Simulation summary

* ordered Mo0.75W0.25S2 (Imm2, No. 44): HSE06@PBE calculated widest band gap in the vicinity of the Fermi level 1.393 eV, calculated energy separation between the highest filled and lowest empty states 1.393 eV
* PtPdMg2 (010) (C2/m, No. 12), slab thickness = 6.0 Å: PBE WF 3.84 eV